Computed values

| crystal | space group | case | theory | minimum Co–N interatomic distance in charge state +1 [Å] | displacement of Co from the lattice site in charge state +1 [Å] | minimum Co–N interatomic distance in charge state 0 [Å] | displacement of Co from the lattice site in charge state 0 [Å] | minimum Co–N interatomic distance in charge state -1 [Å] | displacement of Co from the lattice site in charge state -1 [Å] |
|---|---|---|---|---|---|---|---|---|---|
| Si2CN4 | #41 | Co substitutional on C | HSE | 1.67 | 1.00 | 1.68 | 1.06 | 1.71 | 0.92 |